Calculated properties

crystal  symmetry  case  functional  remark  top zone-centre optical mode [cm^-1]
NaHS  P21/m  on the lattice of NaHSe  CAM-B3LYP  without LO-TO splitting  2706